First-principles data

| formula | case | functional | remark | result |
|---|---|---|---|---|
| the reaction H2* → 2 H* on Ru(10-15) precovered with 3.0 tmm per nm² | 1.35 nm² cell, tmm: trimethylenemethane | RPBE//rev-vdW-DF2 | the search may have missed a lower arrangement of the layer; no saddle was found on the path | activation energy along the proposed path, from the adsorbed reactant 0.04 eV; maximum energy along the proposed path relative to the separately adsorbed products 0.63 eV; energy of the highest point on the proposed path relative to the gas-phase reactant 0.04 eV; shift in the gas-referenced energy maximum of the proposed path relative to the clean surface 0.32 eV |
| elementary step Si2H6_ad → 2 SiH3_ad on Mo(321) with a Si precoverage of 5.4 × 10¹⁴ atoms/cm² | 1.11 nm² surface supercell | RPBE//rev-vdW-DF2 | an adsorbate has partly split; it may split as it lands; the barrier may be far too high, as the top wasn't joined to the reactant; no saddle, as the path falls straight to the products; further bonds break past the saddle | activation energy along the proposed path, from the adsorbed reactant 0.79 eV |
| reaction HfCp(NH)Cl2* → Hf(HCl)CpNCl* on Hf/N-terminated HfN(100) | - | r²SCAN+rVV10//rev-vdW-DF2 | the same calculation in rev-vdW-DF2 missed its lab check; no saddle, and the path may rise further | activation energy along the proposed path, from the adsorbed reactant 3.34 eV |
| splitting of chemisorbed SiH2I2 into adsorbed SiHI2 and a hydrogen adatom on Si-terminated NbSi2(10-12) | - | optB88-vdW//rev-vdW-DF2 | the same calculation in rev-vdW-DF2 missed its lab check; an adsorbate has partly split; the barrier may be far too high, as the top wasn't joined to the reactant; it probably has a faster way to split; no saddle, as the path falls straight to the products; further bonds break past the saddle | activation energy along the proposed path, from the adsorbed reactant 0.52 eV |
| reaction AlH2(Me-amd)* → AlH2* + Me-amd* on Al-terminated Ni2Al3(10-11) | Me-amd: N,N'-dimethylacetamidinate | r²SCAN+rVV10//rev-vdW-DF2 | the same calculation in rev-vdW-DF2 missed its lab check; the barrier may be far too high, as the path may not begin at the reactant's lowest pose; no saddle, as the path falls straight to the products | activation energy along the proposed path, from the adsorbed reactant 0.60 eV; energy of the highest point on the proposed path relative to the gas-phase reactant -2.55 eV |
| the reaction SiH4* → SiH3* + H* on Rh(211) precovered with 5.6 Cl per nm² | 1.07 nm² cell | RPBE//rev-vdW-DF2 | an adsorbed state may be short-lived; only a state on top of the layer, and a chemisorbed one may have been missed; it may split as it lands; no saddle, as the path falls straight to the products; the reactant is unbound in this method, so this means little | activation energy along the proposed path, from the adsorbed reactant 0.33 eV |
| cod dissociation from adsorbed Pt(CH3)2(cod) on Pt(111) | cod: 1,5-cyclooctadiene | r²SCAN+rVV10//rev-vdW-DF2 | the same calculation in rev-vdW-DF2 missed its lab check; it probably has a faster way to split; no saddle, and the path may rise further | activation energy along the proposed path, from the adsorbed reactant 0.36 eV; energy of the highest point on the proposed path relative to the gas-phase reactant -2.31 eV |
| reaction Al(CH3CH(CH2)CH3)3* → Al(CH3CH(CH2)CH3)2* + CH3CH(CH2)CH3* on Al-terminated θ-CuAl2(001) | - | rev-vdW-DF2 | this method missed its lab check; no saddle, as the path falls straight to the products | activation energy along the proposed path, from the adsorbed reactant 0.24 eV |
| the reaction Al(CH3)2Cl* → Al(CH3)Cl* + CH3* on Al-terminated γ-TiAl(110) precovered with 3.7 CH3CH(CH3)O per nm² | 1.37 nm² cell | optB88-vdW//rev-vdW-DF2 | the same calculation in rev-vdW-DF2 missed its lab check on clean surfaces' barriers; an adsorbed state may be short-lived; the layer rearranges into a higher form than its reference, and a lower one may exist; the search may have missed a lower arrangement of the layer; no saddle, as the path falls straight to the products | activation energy along the proposed path, from the adsorbed reactant 0.29 eV |
| Ir(CH2CHCH2)3(ads) → Ir(CH2CHCH2)2(CH2CHCH)(ads) + H(ads) on Ir(111) at a NH precoverage of 3.7 nm⁻² | 1.61 nm² surface supercell | RPBE//rev-vdW-DF2 | the layer rearranges into a lower form than its reference; counts from the reactant's rearranged layer; the top may be too high, as its layer is in a higher form than the reactant's; the search may have missed a lower arrangement of the layer; the barrier may be far too high, as the top wasn't joined to the reactant; the barrier may be too low, as DFT didn't follow the whole path; no saddle, as the path falls straight to the products; the reactant is unbound in this method, so this means little | activation energy along the proposed path, from the adsorbed reactant 1.54 eV |
| MoP(PF3)3* → Mo(PF3)3* + P* on the Mo/N-terminated β-Mo2N(001) surface | - | rev-vdW-DF2 | this method missed its lab check; the program warned about an electronic state; no saddle was found on the path | activation energy along the proposed path, from the adsorbed reactant 0.20 eV |
| H loss from SiH2I2* to give SiHI2* and H* on the Si-terminated (112) facet of tetragonal-phase WSi2 already carrying 8.0 Cl adatoms per nm² | 1.24 nm² surface supercell | RPBE//rev-vdW-DF2 | the surface itself rearranges; the layer rearranges into a lower form than its reference; the layer has a lower arrangement that the search missed; counts from the reactant's rearranged layer; the top may be too high, as its layer is in a higher form than the reactant's; may include a further rebuilding of the surface; no saddle was found on the path; the reactant is unbound in this method, so this means little | activation energy along the proposed path, from the adsorbed reactant 2.12 eV |
| reaction Al(C2H5)2(Cp)* → Al(C2H5)2* + (Cp)* on Al-terminated NiAl(100) | - | RPBE//rev-vdW-DF2 | an adsorbate's ring lies on the surface, and has nearly left its metal; no saddle was found on the path | activation energy along the proposed path, from the adsorbed reactant 0.04 eV |
| reaction Ni(CH2CHCH2)(Cp)* → Ni(CH2CHCH2)* + (Cp)* on Ni/Si-terminated NiSi(111) precovered with 1.7 CH2CHCH2 per nm² | 1.16 nm² surface supercell | optB88-vdW//rev-vdW-DF2 | the same calculation in rev-vdW-DF2 missed its lab check on clean surfaces' barriers; no saddle, and the path may rise further | activation energy along the proposed path, from the adsorbed reactant 0.29 eV; energy of the highest point on the proposed path relative to the gas-phase reactant -1.72 eV |
| SiI2CH2CHCH2* → CH2CHCH2* + SiI2* on Co/Si-terminated CoSi2(110) | - | r²SCAN+rVV10//rev-vdW-DF2 | the same calculation in rev-vdW-DF2 missed its lab check; no saddle, and the path may rise further | activation energy along the proposed path, from the adsorbed reactant 1.30 eV |
| IrH(PF3)4* dissociation to Ir(PF3)4* + H* on the IrAl(110) surface exposing both Al and Ir | - | rev-vdW-DF2 | this method missed its lab check; the barrier may be far too high, as the top wasn't joined to the reactant; no saddle, as the path falls straight to the products; further bonds break past the saddle | activation energy along the proposed path, from the adsorbed reactant 0.70 eV; energy of the highest point on the proposed path relative to the gas-phase reactant 0.12 eV |